Simulation summary

dried amorphous SiO2, with strained, exposed Si and 1.4 free OH per nm², Si atom (in F3Si; bonded to 3 F, and to O of the surface) of reacted SiF4 (split into F3Si (on O) and F (on Si)), coverage 0.69 per nm² by r2SCAN+rVV10 (remark: one small patch, and a learned potential made the glass; the surface is metastable, as it has a lower form; other products may be lower) -> smallest bonded Si–F distance 1.56 Å, longest Si–F bond length 1.58 Å, adsorbate–substrate bond distance d(Si–O) 1.57 Å, z coordinate relative to the highest non-hydrogen atom of the slab without adsorbate -0.2 Å